1. YMn2Ge2C (P4/mmm), under +1.5% shear between [100] and [001]: PBE density of states within about 0.2 eV of the Fermi energy 0.636 states/eV per atom, degree of spin polarisation around E_F -21.96 %, largest atomic spin magnetic moment 0.631 Bohr magnetons, strain-induced change in total energy 0.782 meV/atom, shear stress 1.188 GPa
2. full-Heusler LiIrGa2, -1.5% (001) biaxial strain: vdW-DF-C09 density of states within about 0.2 eV of the Fermi energy 0.394 states/eV per atom, mean Fermi velocity ⟨v_F⟩ 8.027 10⁵ m/s
3. ZrWC2 (R-3m): LDA density of states within about 0.2 eV of the Fermi energy 0.282 states/eV per atom, mean Fermi velocity ⟨v_F⟩ 6.025 10⁵ m/s
4. ordered PtSe1.5Te0.5 (P3m1): r2SCAN density of states within about 0.2 eV of the Fermi energy 0.529 states/eV per atom
5. VPt3 (Pm-3m), at the lattice parameters of VZn3: PBE density of states within about 0.2 eV of the Fermi energy 1.016 states/eV per atom, mean Fermi velocity ⟨v_F⟩ 2.767 10⁵ m/s, degree of spin polarisation around E_F 72.06 %, largest atomic spin magnetic moment 1.384 Bohr magnetons, intraband plasma frequency ω_p (isotropic average) 4.695 eV, bulk resistivity × MFP, directional mean 8.275 10⁻¹⁶ Ω m² [experiment: unstrained VPt3 (phase not stated): ordered moment 1 μB (for V, 1.7 K, atomically ordered)]
6. Hf3BC2 (I4/mmm), 16 GPa: optB88-vdW density of states within about 0.2 eV of the Fermi energy 0.259 states/eV per atom
7. Zr3Cu (Pm-3m), -0.5% [111] uniaxial strain: r2SCAN density of states within about 0.2 eV of the Fermi energy 1.221 states/eV per atom, mean Fermi velocity ⟨v_F⟩ 2.809 10⁵ m/s, strain-induced change in total energy 0.101 meV/atom, stress along the uniaxial loading direction (positive for tension) -0.311 GPa
8. Ba2PdO3 (Immm), +3% (001) biaxial strain: rVV10 density of states within about 0.2 eV of the Fermi energy 0.160 states/eV per atom
9. ThCu2H2 (P6/mmm): PBEsol density of states within about 0.2 eV of the Fermi energy 0.507 states/eV per atom
10. RuCo2PtAl4 (Cmmm), -1% (001) biaxial strain: LDA density of states within about 0.2 eV of the Fermi energy 0.334 states/eV per atom, strain-induced change in total energy 2.302 meV/atom, average in-plane stress (σ_xx + σ_yy)/2 (tensile > 0) -3.358 GPa
11. MoVS4, two-dimensional crystal, uniaxial ΔL/L_0 = +2% along the in-plane direction orthogonal to a shortest lattice vector: WC density of states within about 0.2 eV of the Fermi energy 0.517 states/eV per atom
12. ScTi3C4 (Cmmm), at the lattice parameters of ScTi3N4: revPBE density of states within about 0.2 eV of the Fermi energy 0.248 states/eV per atom